## ZB gallium monoarsenide, B–vacancy defect pair (B_{Ga}–V_{Ga}), charge 0, spin 3/2, about Cs symmetry, nucleus: As with 3 Ga at 2.45 to 2.46 Å, 4.33 Å from the atom with the most spin
DD-PBE0 on HSE06 geometries results
remark: the ground state is unsure; rough, as it's sensitive to the k-mesh
⁷⁵As nuclear quadrupole coupling constant: 100 MHz